Relaxed structures from a DFT study of these cases:
- an O vacancy with added NH near the interface of amorphous HfO2 on amorphous SiO2
- an O vacancy near the interface of amorphous HfO2 on amorphous SiO2

They can include metastable forms and reference structures, such as a clean host or a free molecule. Learned potentials proposed many of the starting structures, and made any amorphous part.

A periodic cell (HHf40NO149Si35, charge +5, net moment 1 μB), relaxed in HSE06:
226
Lattice="11 0 0 0 11 0 0 0 24.3671" pbc="T T T"
Si 7.931 2.359 0.154
O 6.958 3.701 0.203
Hf 3.123 10.73 0.227
O 0.571 8.654 0.325
O 1.11 3.26 0.51
Hf 4.275 7.611 0.812
O 6.975 1.21 0.898
O 9.248 2.815 1.026
Hf 10.625 4.711 1.015
O 8.764 5.778 1.104
Hf 10.691 10.254 1.144
O 6.194 8.063 1.21
O 1.453 0.248 1.346
O 8.944 8.687 1.326
Hf 7.182 10.006 1.424
O 3.824 0.825 1.882
O 9.053 0.158 1.983
Hf 2.156 2.155 1.976
O 3.199 9.188 1.969
O 4.16 3.287 2.248
O 0.573 5.985 2.276
Hf 5.619 1.887 2.441
O 3.403 6.664 2.41
Hf 7.794 4.905 2.625
O 5.687 10.659 2.809
O 7.349 2.942 2.916
O 0.194 9.061 2.865
O 0.246 1.781 3.029
Hf 9.22 1.911 3.033
O 9.722 4.208 3.127
Hf 1.724 7.684 3.174
O 1.791 3.744 3.272
O 5.868 5.403 3.301
Hf 9.34 8.299 3.34
O 7.591 9.252 3.307
Hf 3.79 4.891 3.416
Hf 3.649 10.465 3.509
O 8.202 6.589 3.789
O 2.688 1.171 4.119
Hf 0.305 5.076 4.243
O 8.201 0.627 4.388
O 5.5 1.54 4.398
O 10.904 7.141 4.453
O 2.183 6.001 4.575
O 2.812 8.765 4.563
Hf 6.598 10.283 4.7
Hf 1.046 2.077 4.922
Hf 6.534 6.339 5.059
O 9.831 2.34 5.206
O 3.871 3.739 5.154
O 6.013 8.351 5.284
O 9.307 9.083 5.308
O 4.557 10.43 5.384
O 0.285 0.217 5.49
O 7.268 4.558 5.544
O 4.517 6.296 5.534
O 1.212 3.903 5.761
Hf 4.312 1.876 5.932
O 9.934 5.291 5.869
Hf 9.269 0.292 6.05
Hf 9.948 7.4 6.221
Hf 4.181 8.368 6.169
Hf 8.816 3.694 6.369
Hf 2.882 5.148 6.41
O 7.33 10.557 6.58
O 2.228 1.525 6.732
O 7.964 6.975 6.793
O 5.985 2.399 7.084
O 0.379 8.445 7.088
Hf 1.24 10.643 7.153
O 8.479 1.667 7.481
O 2.693 9.316 7.465
O 1.193 5.795 7.591
O 3.732 3.667 7.7
O 3.421 6.867 7.667
O 10.387 10.807 7.846
O 4.449 0.684 7.864
O 10.196 3.473 7.954
Hf 6.648 0.594 8.114
O 5.042 8.863 8.079
O 7.795 4.189 8.331
O 5.747 5.653 8.422
Hf 1.613 7.635 8.467
Hf 5.669 3.63 8.624
Hf 7.761 6.24 8.57
Hf 2.758 2.183 8.792
O 2.031 0.283 9.032
O 9.736 6.416 9.033
Hf 0.262 4.736 9.056
Hf 3.833 10.153 9.148
Hf 8.945 2.614 9.317
O 8.117 10.444 9.251
Hf 4.81 7.208 9.378
O 1.504 3.356 9.642
O 6.914 2.142 9.663
O 6.911 7.621 9.714
O 0.31 8.813 9.724
Hf 10.046 10.415 9.775
O 5.773 10.781 9.828
O 2.969 8.316 9.928
O 4.409 2.535 9.954
O 1.093 6.334 10.19
O 10.147 1.318 10.315
O 9.949 3.933 10.545
O 3.92 5.974 10.632
Hf 10.273 7.354 10.843
Hf 7.158 9.394 10.799
N 6.463 4.724 10.887
O 5.107 8.637 11.121
O 9.17 9.061 11.082
Hf 5.501 1.382 11.253
O 3.839 10.87 11.281
Hf 2.542 6.873 11.667
O 8.764 6.438 11.784
O 6.124 4.969 11.931
O 7.221 0.125 11.951
Hf 10.768 2.71 12.016
Si 4.234 9.563 12.139
O 1.525 1.834 12.213
O 6.623 2.402 12.538
O 0.526 7.18 12.46
O 2.922 8.746 12.729
O 9.241 1.789 12.8
O 7.142 8.233 12.834
O 4.097 1.813 12.9
Si 7.729 1.318 13.026
Si 8.238 7.023 13.182
Si 2.511 1.465 13.402
O 0.289 3.978 13.394
O 3.078 6.212 13.416
O 5.184 9.871 13.405
H 4.555 2.368 13.553
O 2.249 10.91 13.703
O 9.458 7.785 13.923
Si 0.019 7.419 14.025
O 7.526 5.96 14.14
Si 6.13 8.711 14.09
Si 2.248 9.401 14.179
O 5.225 7.435 14.389
O 0.828 8.742 14.449
O 7.474 0.824 14.514
Si 4.128 6.239 14.637
O 4.785 4.762 14.726
O 2.459 2.206 14.818
O 9.277 4.23 14.903
Si 10.867 4.524 14.855
O 0.241 6.114 14.903
O 7.106 9.334 15.192
Si 8.003 5.052 15.414
O 3.182 9.158 15.428
Si 7.712 10.779 15.71
O 6.894 4.014 15.936
O 4.752 2.431 15.997
Si 5.292 3.955 16.058
O 3.482 6.533 16.082
Si 3.23 1.935 16.247
O 0.492 3.861 16.157
O 9.254 10.827 16.174
O 3.149 0.398 16.649
O 8.436 6.081 16.567
O 0.288 1.303 16.908
Si 3.382 9.842 16.896
O 6.87 0.194 17.003
Si 0.841 2.79 17.312
O 4.883 9.598 17.337
O 2.451 2.756 17.381
O 4.662 4.625 17.389
Si 9.954 0.557 17.457
Si 4.189 6.174 17.502
O 5.571 6.982 17.689
O 2.464 9.154 18.01
Si 8.844 5.833 18.108
Si 6.16 10.222 18.061
O 9.08 1.716 18.202
O 8.846 4.266 18.415
O 10.233 6.588 18.399
O 7.058 8.951 18.504
O 10.208 10.442 18.591
O 0.2 3.181 18.738
O 3.164 6.616 18.655
Si 6.537 7.463 18.884
Si 9.613 3.009 19.033
O 7.764 6.478 19.087
Si 2.555 8.034 19.181
O 5.814 0.102 19.356
O 1.084 7.836 19.701
Si 10.604 7.274 19.808
Si 9.703 10.138 20.096
O 5.801 7.397 20.306
O 9.689 8.536 20.264
O 8.239 10.733 20.443
O 3.464 8.519 20.452
Si 6.783 0.405 20.601
O 9.365 2.87 20.631
O 6.91 1.996 20.802
O 10.491 6.122 20.959
O 10.754 10.868 21.107
Si 4.54 7.607 21.251
Si 8.07 2.795 21.577
O 3.831 6.227 21.696
O 6.028 10.812 21.904
O 7.57 4.261 22.033
O 1.024 7.512 22.435
Si 0.309 0.349 22.517
O 0.895 1.872 22.503
Si 10.682 6.551 22.497
O 5.18 8.365 22.572
O 2.481 4.088 22.746
O 5.047 4.162 22.82
Si 3.742 5.121 22.875
O 1.616 10.312 22.896
O 8.333 2.017 23.004
O 9.398 7.376 22.995
Si 5.942 9.719 23.038
Si 6.535 4.598 23.223
Si 1.854 2.781 23.437
Si 1.479 8.685 23.391
O 10.882 5.361 23.584
O 6.632 6.129 23.642
O 10.326 0.09 23.748
O 7.388 9.389 23.724
O 3.022 8.667 23.896
O 2.928 1.763 24.135
O 3.767 5.945 24.266
Hf 7.994 7.401 24.288
O 5.12 10.287 24.344

A periodic cell (HHf40NO149Si35, charge +5, net moment 1 μB), relaxed in HSE06:
226
Lattice="11 0 0 0 11 0 0 0 24.3671" pbc="T T T"
Si 7.934 2.361 0.157
O 6.966 3.709 0.218
Hf 3.121 10.728 0.231
O 0.564 8.655 0.32
O 1.11 3.259 0.511
Hf 4.276 7.614 0.813
O 6.976 1.212 0.898
O 9.25 2.815 1.028
Hf 10.631 4.716 1.011
O 8.773 5.783 1.092
Hf 10.689 10.253 1.145
O 6.195 8.066 1.213
O 1.451 0.248 1.349
O 8.944 8.687 1.327
Hf 7.184 10.006 1.428
O 3.825 0.823 1.885
O 9.054 0.16 1.986
Hf 2.158 2.155 1.977
O 3.2 9.19 1.972
O 4.162 3.286 2.242
O 0.576 5.987 2.275
Hf 5.621 1.887 2.441
O 3.408 6.668 2.413
Hf 7.794 4.902 2.603
O 5.692 10.659 2.813
O 7.353 2.941 2.922
O 0.195 9.057 2.864
O 0.249 1.785 3.035
Hf 9.222 1.912 3.037
O 9.722 4.211 3.121
Hf 1.728 7.684 3.179
O 1.798 3.75 3.265
O 5.873 5.393 3.3
Hf 9.343 8.291 3.343
O 7.596 9.248 3.311
Hf 3.788 4.888 3.411
Hf 3.654 10.466 3.514
O 8.201 6.577 3.779
O 2.69 1.171 4.122
Hf 0.305 5.074 4.242
O 8.205 0.625 4.393
O 5.498 1.542 4.396
O 10.907 7.138 4.455
O 2.185 6 4.575
O 2.817 8.767 4.567
Hf 6.604 10.28 4.704
Hf 1.048 2.074 4.927
O 3.873 3.741 5.147
Hf 6.537 6.335 5.053
O 9.832 2.342 5.209
O 6.018 8.348 5.287
O 9.315 9.078 5.308
O 4.565 10.428 5.388
O 0.289 0.217 5.497
O 4.519 6.299 5.534
O 7.257 4.566 5.587
O 1.215 3.902 5.758
Hf 4.316 1.881 5.932
O 9.935 5.289 5.868
Hf 9.273 0.293 6.056
Hf 9.959 7.4 6.228
Hf 4.188 8.367 6.174
Hf 8.82 3.695 6.377
Hf 2.887 5.15 6.407
O 7.339 10.553 6.584
O 2.235 1.523 6.733
O 7.974 6.986 6.79
O 5.999 2.392 7.075
O 0.389 8.453 7.09
Hf 1.244 10.641 7.16
O 8.486 1.667 7.488
O 2.701 9.317 7.472
O 1.194 5.8 7.585
O 3.746 3.659 7.684
O 3.428 6.863 7.675
O 4.456 0.688 7.873
O 10.392 10.809 7.854
O 10.198 3.474 7.957
Hf 6.656 0.59 8.119
O 5.048 8.861 8.084
O 7.803 4.196 8.351
O 5.754 5.652 8.429
Hf 1.619 7.636 8.47
Hf 5.685 3.626 8.606
Hf 7.765 6.252 8.565
Hf 2.774 2.182 8.789
O 2.04 0.284 9.037
O 9.742 6.423 9.024
Hf 0.27 4.737 9.055
Hf 3.841 10.151 9.154
Hf 8.95 2.617 9.326
O 8.123 10.444 9.258
Hf 4.82 7.206 9.387
O 1.523 3.364 9.626
O 6.919 2.14 9.659
O 6.917 7.63 9.712
O 0.314 8.815 9.728
Hf 10.051 10.418 9.783
O 5.778 10.783 9.833
O 2.975 8.311 9.933
O 4.425 2.555 9.951
O 1.101 6.334 10.19
O 10.148 1.32 10.327
O 9.966 3.935 10.549
O 3.94 5.98 10.662
Hf 10.274 7.353 10.841
Hf 7.162 9.397 10.806
O 6.47 4.703 10.886
O 5.11 8.646 11.122
O 9.175 9.063 11.089
Hf 5.504 1.392 11.254
O 3.845 10.877 11.288
Hf 2.542 6.876 11.679
N 5.874 4.89 11.848
O 8.755 6.435 11.764
O 7.219 0.131 11.957
Hf 10.763 2.717 12.033
Si 4.237 9.567 12.145
O 1.517 1.836 12.223
O 6.62 2.408 12.547
O 0.523 7.171 12.46
O 2.92 8.751 12.728
O 9.236 1.796 12.812
O 7.136 8.224 12.836
O 4.091 1.831 12.894
Si 7.724 1.323 13.035
Si 8.227 7.005 13.167
Si 2.511 1.472 13.407
O 0.291 3.987 13.406
O 3.075 6.22 13.429
O 5.184 9.864 13.415
H 4.539 2.412 13.529
O 2.259 10.914 13.706
O 9.447 7.763 13.916
Si 0.012 7.418 14.024
O 7.52 5.929 14.115
Si 6.132 8.704 14.098
Si 2.241 9.404 14.178
O 5.231 7.429 14.411
O 0.813 8.751 14.433
O 7.468 0.825 14.521
Si 4.127 6.236 14.649
O 4.773 4.755 14.742
O 2.463 2.21 14.824
O 9.283 4.231 14.92
Si 10.871 4.532 14.868
O 0.243 6.122 14.914
O 7.112 9.332 15.194
Si 7.997 5.047 15.409
O 3.166 9.149 15.431
Si 7.715 10.777 15.712
O 6.891 4.007 15.937
O 4.752 2.425 16.018
Si 5.29 3.95 16.071
O 3.477 6.528 16.094
O 0.501 3.871 16.169
O 9.258 10.831 16.171
Si 3.228 1.931 16.255
O 3.136 0.392 16.648
O 8.415 6.089 16.557
O 0.285 1.31 16.91
Si 3.379 9.838 16.894
O 6.88 0.193 17.01
Si 0.842 2.793 17.32
O 4.887 9.605 17.322
O 2.451 2.752 17.391
O 4.668 4.625 17.404
Si 9.951 0.563 17.457
Si 4.183 6.17 17.513
O 5.557 6.99 17.701
O 2.474 9.149 18.016
Si 8.835 5.84 18.097
Si 6.157 10.223 18.062
O 9.076 1.722 18.2
O 8.848 4.272 18.4
O 10.221 6.6 18.39
O 7.051 8.952 18.512
O 10.203 10.449 18.592
O 0.197 3.183 18.745
O 3.155 6.607 18.666
Si 6.531 7.465 18.892
Si 9.607 3.016 19.03
O 7.755 6.475 19.084
Si 2.552 8.028 19.188
O 5.807 0.104 19.356
O 1.075 7.841 19.696
Si 10.596 7.279 19.801
Si 9.696 10.143 20.096
O 5.802 7.399 20.317
O 9.68 8.541 20.262
O 8.233 10.74 20.443
O 3.459 8.512 20.462
Si 6.775 0.408 20.602
O 9.351 2.882 20.627
O 6.899 1.998 20.807
O 10.488 6.125 20.951
O 10.747 10.87 21.109
Si 4.538 7.604 21.259
Si 8.06 2.8 21.578
O 3.836 6.22 21.703
O 6.021 10.808 21.902
O 7.562 4.266 22.039
O 1.024 7.513 22.43
Si 0.306 0.35 22.518
O 0.893 1.872 22.503
Si 10.683 6.551 22.49
O 5.177 8.363 22.581
O 2.481 4.085 22.748
O 5.046 4.159 22.84
Si 3.74 5.118 22.884
O 1.613 10.312 22.896
O 8.329 2.024 23.005
O 9.397 7.376 22.989
Si 5.939 9.72 23.041
Si 6.534 4.601 23.234
Si 1.853 2.778 23.438
Si 1.476 8.686 23.389
O 10.887 5.363 23.577
O 6.628 6.133 23.653
O 7.387 9.392 23.724
O 10.325 0.092 23.751
O 3.017 8.667 23.899
O 2.926 1.76 24.137
O 3.761 5.946 24.273
Hf 7.998 7.407 24.285
O 5.118 10.287 24.347

A periodic cell (HHf40NO149Si35, charge +4, net moment 2 μB), relaxed in HSE06:
226
Lattice="11 0 0 0 11 0 0 0 24.3671" pbc="T T T"
Hf 7.946 7.336 0.043
Si 7.92 2.349 0.13
O 6.884 3.615 0.098
Hf 3.125 10.743 0.214
O 0.601 8.658 0.394
O 1.081 3.274 0.543
Hf 4.255 7.621 0.82
O 6.976 1.192 0.888
O 9.233 2.801 1.016
Hf 10.54 4.693 1.083
O 6.174 8.052 1.224
Hf 10.694 10.268 1.178
O 1.459 0.259 1.331
O 8.675 5.763 1.311
O 8.94 8.687 1.37
Hf 7.184 10.025 1.425
O 3.822 0.86 1.862
O 3.211 9.222 1.934
O 9.034 0.149 1.987
Hf 2.134 2.16 1.994
O 4.159 3.342 2.307
O 0.558 5.969 2.297
Hf 5.609 1.917 2.427
O 3.382 6.685 2.409
O 5.673 10.681 2.795
O 7.332 2.959 2.877
O 0.195 9.105 2.904
O 0.219 1.704 3.016
Hf 9.218 1.906 3.029
Hf 7.798 4.926 2.976
O 9.761 4.159 3.197
Hf 1.682 7.686 3.179
O 1.699 3.672 3.341
O 7.564 9.288 3.321
O 5.866 5.513 3.4
Hf 9.326 8.363 3.39
Hf 3.879 4.974 3.476
Hf 3.643 10.483 3.486
O 8.228 6.724 4.02
O 2.678 1.173 4.095
Hf 0.338 5.083 4.275
O 8.2 0.659 4.391
O 5.505 1.551 4.391
O 10.917 7.169 4.463
O 2.812 8.776 4.531
O 2.203 6.007 4.576
Hf 6.584 10.333 4.701
Hf 1.051 2.101 4.913
O 9.866 2.324 5.231
O 3.886 3.754 5.176
O 7.467 4.53 5.209
Hf 6.558 6.398 5.294
O 6.02 8.379 5.321
O 9.288 9.132 5.353
O 4.538 10.449 5.371
O 0.3 0.217 5.49
O 4.513 6.317 5.534
O 1.232 3.912 5.803
Hf 4.324 1.89 5.938
O 9.99 5.301 5.894
Hf 9.276 0.3 6.062
Hf 9.891 7.389 6.222
Hf 4.147 8.402 6.152
Hf 8.86 3.701 6.354
Hf 2.878 5.155 6.437
O 7.311 10.601 6.572
O 2.236 1.55 6.727
O 7.96 6.863 6.894
O 5.959 2.446 7.088
O 0.33 8.405 7.1
Hf 1.249 10.693 7.159
O 8.492 1.677 7.492
O 2.666 9.338 7.451
O 1.22 5.775 7.631
O 3.39 6.918 7.623
O 3.709 3.721 7.739
O 10.397 10.828 7.846
O 4.446 0.7 7.86
O 10.204 3.501 7.98
Hf 6.636 0.636 8.115
O 7.775 4.16 8.149
O 5.742 5.734 8.15
O 5.022 8.89 8.056
Hf 1.595 7.646 8.457
Hf 5.666 3.729 8.642
Hf 2.778 2.213 8.812
Hf 7.781 6.144 8.772
O 2.049 0.312 9.043
Hf 0.284 4.733 9.095
O 9.775 6.424 9.064
Hf 3.833 10.162 9.155
O 8.102 10.427 9.226
Hf 8.896 2.683 9.331
Hf 4.828 7.197 9.296
O 6.905 2.126 9.647
O 1.505 3.338 9.704
O 6.887 7.646 9.689
O 0.322 8.86 9.728
Hf 10.02 10.443 9.765
O 5.766 10.792 9.822
O 2.979 8.324 9.906
O 4.417 2.574 9.96
O 1.115 6.359 10.194
O 10.083 1.347 10.311
N 6.804 4.768 10.422
O 3.916 5.947 10.512
O 9.952 3.953 10.565
Hf 7.15 9.4 10.78
Hf 10.319 7.4 10.851
O 5.103 8.636 11.114
O 9.168 9.084 11.077
Hf 5.514 1.416 11.246
O 3.855 10.882 11.3
O 6.422 5.031 11.532
Hf 2.598 6.866 11.613
O 8.808 6.46 11.751
O 7.22 0.123 11.945
Hf 10.746 2.697 12.017
Si 4.251 9.564 12.141
O 1.473 1.774 12.243
O 0.579 7.192 12.456
O 6.613 2.387 12.572
O 2.944 8.732 12.729
O 9.233 1.781 12.829
O 7.16 8.22 12.821
O 4.064 1.879 12.858
Si 7.719 1.301 13.038
Si 8.257 7.009 13.151
Si 2.513 1.458 13.4
O 0.301 3.972 13.386
O 3.127 6.163 13.351
O 5.2 9.845 13.417
H 4.491 2.51 13.458
O 2.325 10.897 13.723
O 9.483 7.772 13.896
Si 0.047 7.418 14.009
O 7.559 5.949 14.122
Si 6.145 8.673 14.077
Si 2.281 9.381 14.176
O 5.25 7.39 14.371
O 7.473 0.777 14.521
O 0.847 8.745 14.45
Si 4.157 6.186 14.585
O 4.796 4.702 14.698
O 2.472 2.196 14.821
Si 10.888 4.522 14.845
O 9.301 4.22 14.916
O 0.264 6.112 14.892
O 7.108 9.283 15.201
Si 8.021 5.048 15.402
O 3.202 9.123 15.436
Si 7.698 10.732 15.717
O 6.909 4.012 15.932
O 4.769 2.397 16.02
Si 5.308 3.923 16.044
O 3.491 6.486 16.025
O 0.524 3.86 16.146
Si 3.242 1.91 16.245
O 9.237 10.786 16.197
O 3.143 0.371 16.643
O 8.454 6.075 16.562
O 0.272 1.296 16.878
Si 3.354 9.814 16.903
O 6.838 0.14 17.002
Si 0.846 2.774 17.292
O 2.454 2.722 17.382
O 4.665 4.605 17.365
O 4.834 9.564 17.412
Si 9.954 0.54 17.453
Si 4.189 6.154 17.455
O 5.573 6.958 17.649
O 2.392 9.128 17.986
Si 8.845 5.817 18.106
Si 6.135 10.191 18.087
O 9.075 1.696 18.195
O 8.845 4.246 18.395
O 10.231 6.56 18.438
O 7.027 8.919 18.537
O 3.158 6.607 18.599
O 10.243 10.443 18.597
O 0.199 3.162 18.717
Si 6.512 7.42 18.876
Si 9.613 2.992 19.018
O 7.752 6.451 19.076
Si 2.54 8.008 19.156
O 5.815 0.092 19.372
O 1.101 7.756 19.741
Si 10.601 7.245 19.849
Si 9.724 10.138 20.099
O 5.754 7.298 20.282
O 9.714 8.538 20.272
O 3.476 8.527 20.393
O 8.253 10.723 20.418
Si 6.802 0.395 20.604
O 9.378 2.863 20.615
O 6.928 1.984 20.79
O 10.432 6.123 21.02
O 10.754 10.879 21.119
Si 4.513 7.603 21.231
Si 8.085 2.788 21.568
O 3.738 6.268 21.701
O 6.075 10.805 21.919
O 7.558 4.252 21.989
Si 0.289 0.349 22.543
O 0.859 1.878 22.54
O 0.95 7.512 22.492
O 5.184 8.368 22.526
Si 10.601 6.557 22.564
O 5.009 4.2 22.73
O 2.432 4.113 22.768
Si 3.701 5.143 22.868
O 1.594 10.308 22.914
O 8.371 2.007 22.986
Si 5.957 9.697 23.04
O 9.328 7.384 23.073
Si 6.505 4.574 23.174
Si 1.461 8.681 23.426
Si 1.818 2.8 23.467
O 10.775 5.358 23.647
O 6.635 6.093 23.635
O 10.305 0.06 23.764
O 7.379 9.348 23.756
O 3.02 8.662 23.871
O 2.913 1.787 24.132
O 3.769 5.949 24.266
O 5.112 10.277 24.324

A periodic cell (HHf40NO149Si35, charge +3, net moment 1 μB), relaxed in HSE06:
226
Lattice="11 0 0 0 11 0 0 0 24.3671" pbc="T T T"
Si 7.897 2.358 0.138
O 6.889 3.639 0.089
Hf 7.962 7.347 0.104
Hf 3.166 10.753 0.222
O 0.651 8.652 0.45
O 1.073 3.274 0.569
Hf 4.285 7.643 0.823
O 6.965 1.228 0.939
O 9.222 2.803 1.014
Hf 10.525 4.675 1.083
Hf 10.711 10.255 1.234
O 1.488 0.242 1.33
O 6.196 8.062 1.264
O 8.661 5.763 1.373
O 8.951 8.667 1.457
Hf 7.217 10.045 1.496
O 3.896 0.871 1.849
O 3.271 9.251 1.912
O 9.02 0.148 1.965
Hf 2.158 2.122 2.02
O 0.546 5.967 2.285
O 4.197 3.372 2.422
O 3.43 6.726 2.414
Hf 5.634 1.945 2.569
O 5.753 10.769 2.901
O 0.188 1.644 3.02
Hf 9.229 1.905 3.021
O 7.346 2.993 2.953
O 0.179 9.102 2.952
Hf 7.833 4.972 3.074
O 9.78 4.125 3.204
Hf 1.684 7.691 3.177
O 1.638 3.602 3.357
O 7.575 9.274 3.402
Hf 3.996 5.074 3.529
O 5.941 5.536 3.518
Hf 9.329 8.333 3.513
Hf 3.667 10.485 3.489
O 2.616 1.128 3.963
Hf 0.373 5.062 4.237
O 8.265 6.689 4.159
O 8.28 0.644 4.396
O 2.231 6.024 4.516
O 10.985 7.178 4.529
O 2.794 8.774 4.511
O 5.49 1.625 4.582
Hf 6.622 10.309 4.821
Hf 1.11 2.113 4.919
O 3.905 3.894 5.24
O 9.951 2.294 5.342
O 4.607 10.295 5.285
O 7.488 4.461 5.376
O 9.357 9.15 5.449
O 0.4 0.187 5.468
O 4.53 6.378 5.52
O 6.174 8.346 5.509
Hf 6.645 6.363 5.603
O 1.273 3.953 5.784
O 10.059 5.237 5.828
Hf 9.384 0.177 6.015
Hf 4.186 8.41 6.114
Hf 4.45 2.177 6.16
Hf 8.95 3.689 6.393
Hf 2.811 5.261 6.425
Hf 10.157 7.285 6.396
O 7.389 10.869 6.644
O 2.381 1.586 6.654
O 8.23 6.853 6.972
O 0.42 8.684 7.144
Hf 1.29 10.727 7.164
O 5.919 2.84 7.416
O 0.972 6.077 7.445
O 2.765 9.424 7.468
O 3.37 6.939 7.605
O 4.639 0.72 7.751
O 8.472 2.106 7.795
O 3.535 3.902 7.83
O 10.433 0.052 7.866
O 6.018 5.887 7.956
O 5.077 8.945 7.98
Hf 6.687 0.882 8.248
O 9.272 4.491 8.276
O 0.678 3.129 8.357
Hf 1.653 7.78 8.481
Hf 2.447 2.427 8.779
Hf 8.024 6.247 8.941
O 2.128 0.433 9.01
Hf 5.419 4.01 9.054
Hf 0.197 4.881 9.1
O 9.99 6.851 9.075
Hf 3.918 10.284 9.082
Hf 5.04 7.326 9.177
O 8.161 10.625 9.284
Hf 8.634 2.993 9.637
O 7.042 7.83 9.578
O 7.242 4.595 9.813
O 0.479 9.069 9.848
Hf 10.075 10.676 9.803
O 5.792 10.834 9.813
O 6.747 2.22 9.888
O 3.182 8.209 9.887
O 4.213 2.597 9.976
O 1.255 6.414 10.053
O 4.356 5.693 10.2
O 9.952 1.543 10.426
O 1.764 3.795 10.422
O 10.094 4.103 10.682
Hf 7.229 9.538 10.787
Hf 10.491 7.624 10.932
O 5.276 8.506 11.102
O 9.262 9.263 11.092
O 3.881 10.687 11.242
Hf 5.251 1.454 11.383
N 2.431 4.364 11.407
O 8.733 6.516 11.354
Hf 2.851 6.56 11.455
H 2.955 3.645 11.93
O 7.14 0.169 12.042
Si 4.328 9.393 12.084
Hf 10.649 2.748 12.17
O 1.142 1.534 12.432
O 0.893 6.959 12.372
O 3.725 1.91 12.571
O 6.372 2.417 12.697
O 3.037 8.57 12.676
O 7.288 8.152 12.795
O 8.986 2.047 12.866
Si 8.348 6.89 12.882
Si 7.539 1.394 13.108
O 3.509 6.115 13.223
Si 2.448 1.368 13.369
O 9.743 7.614 13.36
O 5.267 9.69 13.382
O 0.437 3.953 13.508
O 2.459 10.783 13.686
O 7.859 5.777 13.924
Si 0.257 7.274 13.858
Si 6.298 8.614 14.06
Si 2.394 9.266 14.087
O 0.93 8.653 14.321
O 5.534 7.284 14.489
O 7.44 0.841 14.604
Si 4.383 6.118 14.562
O 4.961 4.625 14.66
O 2.462 2.069 14.829
O 0.295 6.11 14.931
Si 0.03 4.492 14.961
O 9.464 4.115 15.078
O 7.263 9.296 15.142
Si 8.144 4.973 15.347
O 3.271 8.989 15.383
Si 7.762 10.749 15.727
O 7.025 3.94 15.87
O 4.84 2.297 15.992
Si 5.414 3.807 15.985
O 3.601 6.385 15.953
Si 3.307 1.805 16.198
O 9.312 10.842 16.169
O 0.723 3.927 16.276
O 8.475 6.075 16.485
O 3.199 0.26 16.596
Si 3.423 9.705 16.836
O 0.336 1.322 16.878
O 6.945 0.039 17.07
O 4.778 4.513 17.309
Si 10.018 0.568 17.446
O 2.583 2.601 17.404
Si 0.983 2.748 17.353
Si 4.242 6.04 17.41
O 4.906 9.498 17.366
O 5.576 6.897 17.692
O 2.459 8.999 17.911
Si 8.908 5.825 18.033
Si 6.171 10.107 18.118
O 9.145 1.712 18.211
O 9.03 4.258 18.306
O 10.251 6.632 18.4
O 3.157 6.463 18.524
O 7.021 8.829 18.631
O 10.303 10.46 18.586
O 0.318 3.099 18.787
Si 6.529 7.314 18.918
Si 9.71 3.003 19.024
O 7.786 6.356 19.03
Si 2.604 7.892 19.09
O 5.832 0.032 19.389
O 1.18 7.685 19.739
Si 10.651 7.254 19.837
Si 9.777 10.162 20.088
O 5.818 7.115 20.343
O 3.592 8.44 20.275
O 9.801 8.565 20.27
O 8.292 10.72 20.382
Si 6.84 0.384 20.594
O 9.391 2.916 20.611
O 6.965 1.978 20.753
O 10.434 6.146 21.015
O 10.773 10.916 21.131
Si 4.565 7.559 21.226
Si 8.092 2.802 21.56
O 3.713 6.29 21.744
O 6.159 10.821 21.945
O 7.55 4.262 21.976
O 0.933 7.527 22.52
O 5.229 8.393 22.481
Si 0.299 0.343 22.576
O 0.858 1.878 22.579
Si 10.584 6.57 22.57
O 5.017 4.229 22.726
O 2.434 4.12 22.801
Si 3.701 5.152 22.9
O 1.607 10.303 22.927
O 8.356 2.019 22.985
O 9.319 7.397 23.096
Si 6.008 9.7 23.052
Si 6.515 4.599 23.175
Si 1.816 2.807 23.503
Si 1.477 8.683 23.456
O 10.742 5.354 23.644
O 6.656 6.116 23.646
O 10.321 0.022 23.793
O 7.41 9.354 23.807
O 3.046 8.66 23.858
O 2.923 1.802 24.156
O 3.789 5.95 24.298
O 5.137 10.262 24.322
